DFT results

According to r2SCAN, tetragonal LaIr₂Zn₄ intermetallic [P4₂/mnm, No. 136] has a partial DOS of La 5d states at E_F per eV and La atom of 0.42, a partial DOS of La 4f states at E_F per eV and La atom of 0.059, a partial DOS of Ir 5d states at E_F per eV and Ir atom of 0.35 and a partial DOS of Zn 3d states at E_F per eV and Zn atom of 0.011.
According to r2SCAN+rVV10, monoclinic C₁₂H₂₀N₂O₂ [C2/c, No. 15] has a bulk elastic modulus of 11 GPa.
At the r2SCAN+rVV10 level, C5H6N4 [P-1] shows a stiffness coefficient c45 of -4.0 GPa, a stiffness coefficient c46 of 0.2 GPa and a stiffness coefficient c56 of 1.3 GPa.
At the r2SCAN+rVV10 level, tetragonal Cs₃PdBr₅ (cesium palladium bromide) [P4/mbm, No. 127] shows a mean Bader atomic volume of cesium of 38.8 Å3, a mean Bader atomic volume of palladium of 25.2 Å3 and a mean Bader atomic volume of bromine of 40.7 Å3.
At the r2SCAN level, tetragonal MgRhCu₂ intermetallic [P4/mmm, No. 123] shows an E_f of -0.19 eV atom⁻¹.
According to r2SCAN, trigonal BaCaAl₄O₈ (barium calcium aluminum oxide) [P3̄1m, No. 162] has a volume of 12.8 Å³ per atom.
According to r2SCAN, orthorhombic Sc₅MgCu₆ intermetallic [Immm, No. 71] has a stiffness coefficient c44 of 49.3 GPa, a stiffness coefficient c55 of 32.0 GPa and a stiffness coefficient c66 of 49.2 GPa.
At the HSE06 level, orthorhombic GaVO₃ (gallium vanadium oxide) [Cmcm, No. 63] shows a computed E_g^dir of 3.70 eV.
At the r2SCAN level, trigonal LiTl₂MnCl₆ (lithium thallium manganese chloride) [P3̄m1, No. 164] shows a mean atomic spin moment of manganese including its induced spin density of 3.99 μ_B.
According to r2SCAN, rhombohedral FeRh₄Ge₂ (iron rhodium germanide) [R3̄m, No. 166] has an ε_2^inter(0.5 eV) of 21, an ε_2^inter(0.75 eV) of 32, an ε_2^inter(1 eV) of 27, an ε_2^inter(1.25 eV) of 26, an ε_2^inter(1.5 eV) of 25 and an ε_2^inter(2 eV) of 26.
At the r2SCAN level, Fe6ZnP4 [Amm2] shows a stiffness coefficient c44 of 96.3 GPa, a stiffness coefficient c55 of 75.6 GPa and a stiffness coefficient c66 of 69.2 GPa.
According to r2SCAN+rVV10, monoclinic KTlSiTe₂Se [C2/m, No. 12] has an energy above the ground-state hull of 40 meV atom⁻¹, a cohesion energy of 3.24 eV atom⁻¹, a density ρ of 4.95 g/cm³ and a formation energy with SOC of -0.577 eV atom⁻¹.
At the r2SCAN shifted to the HSE06 gap level, orthorhombic Bi₂ClF₅ [Immm, No. 71] shows an index of refraction for a-polarized light (589 nm) of 2.02, a refractive index n along [010] at λ = 589 nm of 1.87 and an index of refraction for c-polarized light (589 nm) of 2.08.
At the r2SCAN level, Eu3Ga2P4 [C2/c] shows a stiffness coefficient c11 of 108 GPa, a stiffness coefficient c12 of 27.4 GPa, a stiffness coefficient c13 of 36.7 GPa, a stiffness coefficient c22 of 133 GPa, a stiffness coefficient c23 of 29.1 GPa and a stiffness coefficient c33 of 89.9 GPa.
According to r2SCAN, tetragonal BaAg₂GaSn intermetallic [P4/nmm, No. 129] has a color coordinate L* of 82, a CIE a* of 2, a CIELAB b* (+ yellow, − blue) of 6 and a chroma in the CIE L*a*b* colour space of 7.
According to r2SCAN, tetragonal MgZrTi₂ intermetallic [P4mm, No. 99] has a density of states at the Fermi level of 0.74 per eV per atom.
According to r2SCAN, tetragonal Fe₄IrGa intermetallic [P4/mmm, No. 123] has a ρλ along the worst axis of 15.8 ×10⁻¹⁶ Ω m² and a transport spin polarisation of 67 %.
According to r2SCAN+U, monoclinic Li₂CuP₂O₇ [C2/c, No. 15] has a maximum spin moment within an atomic sphere of 0.74 μ_B, an average spin splitting within 1 eV below the valence band maximum of 0.023 eV, a splitting between spin-up and spin-down bands averaged over the bottom 1 eV of empty states of 0.009 eV and a ΔE (lowest non-altermagnetic order minus lowest altermagnetic order) of 0.0 meV per magnetic atom.
According to r2SCAN, trigonal LaMgCu₂Zn₂ intermetallic [P3̄m1, No. 164] has an ε_2^inter(0.5 eV) of 78, an ε_2^inter(0.75 eV) of 59, an ε_2^inter(1 eV) of 43, an ε_2^inter(1.25 eV) of 27, an ε_2^inter(1.5 eV) of 22 and an ε_2^inter(2 eV) of 12.
According to r2SCAN, hexagonal Sr₃Si₅ (strontium silicide) [P6̄2m, No. 189] has an absorption cross section per unit volume of a small sphere in water from 400 to 700 nm of 10 μm²/μm³ and an absorption cross section per unit volume of a small sphere in water from 700 to 1350 nm of 6.9 μm²/μm³.
At the r2SCAN level, orthorhombic SrScO(BO₃) [Pnma, No. 62] shows an electron effective mass of 2.70 mₑ.
According to r2SCAN, orthorhombic CuAuSe₃ (copper gold selenide) [Pnma, No. 62] has a ρλ along the worst axis of 195 ×10⁻¹⁶ Ω m².
According to r2SCAN+rVV10, monoclinic K₂AuU₂Se₆ (potassium gold uranium selenide) [C2/m, No. 12] has an electron effective mass along b of 1.1 mₑ and an electron effective mass m_e* along the a direction of 4.2 mₑ.
According to r2SCAN, SrCo2SbN [Cmcm] has a partial DOS of Sr 4d states at E_F per eV and Sr atom of 0.092, a partial DOS of Co 3d states at E_F per eV and Co atom of 0.42, a partial DOS of Sb 5s states at E_F per eV and Sb atom of 0.011, a partial DOS of Sb 5p states at E_F per eV and Sb atom of 0.18 and a partial DOS of N 2p states at E_F per eV and N atom of 0.12.